First-principles data

HSE06 gives Mn2Sn3O8 [C2/m, No. 12] a formation energy per atom of -1.7 eV/atom.

PBEsol predicts that BaSrPt4GeSb3 [I212121] has a formation energy per atom of -0.8 eV/atom.

MACE-MPA-0 (machine-learned potential) gives Mn6In3GaAl2 [Cm, No. 8] (remark: doubtful: it relaxed to a cell whose proportions differ from the given one's by over 8%) a formation energy per atom of 0.0 eV/atom.

SevenNet-0 (machine-learned potential) predicts that Ti3CrCN3 [R3m, No. 160] has a formation energy per atom of -1.2 eV/atom.

optPBE-vdW predicts that TiV3Pd8 [C2/m, No. 12] (remark: doubtful: it includes the strain energy of another functional's geometry) has a formation energy per atom of -0.3 eV/atom.

r2SCAN+D3(BJ) predicts that Al2Se3 [P3m1, No. 156] has a formation energy per atom of -1.0 eV/atom. Measurements on Al2Se3 (phase not stated) find a formation enthalpy of -129 kcal/mol (298 K).

PBEsol predicts that AgSbO2 [P21/m, No. 11] has a formation energy per atom of -0.9 eV/atom.

LDA gives CsRbGeCl3Br [Amm2, No. 38] (remark: doubtful: it includes the strain energy of another functional's geometry) a formation energy per atom of -1.8 eV/atom.